DFT results

tetragonal silver indium fluoride (Ag5InF8) (No. 82); r2SCAN; calculated energy band gap: 0.56 eV
orthorhombic rubidium cerium sulfide (RbCe2S6) (No. 71); r²SCAN+rVV10; V_zz(Rb): -1.37 ×10²¹ V/m²; η_Q(Rb): 0.01; unsigned quadrupole coupling constant (QCC) of Rb: 4.44 MHz; highest Rb NQR frequency: 2.22 MHz
orthorhombic Al2 Pd1 Rh2 Zn1 Zr3 (No. 38); r2SCAN; V_zz(Zn): 2.31 ×10²¹ V/m²; η_Q(Zn): 0.30; unsigned quadrupole coupling constant (QCC) of Zn: 6.83 MHz; highest Zn NQR frequency: 2.01 MHz; V_zz(Al): 1.02 ×10²¹ V/m²; η_Q(Al): 0.46
rhombohedral cerium zirconium vanadium oxide (CeZrV2O6) (No. 146); r²SCAN+U shifted to the HSE06 gap; long-wavelength index of refraction: 2.27; optical dielectric constant: 5.16; index of refraction at 589 nm: 2.32; static electronic birefringence: 0.032; refractive-index anisotropy at 589 nm: 0.572; direct absorption edge (α = 1 μm⁻¹): 2.03 eV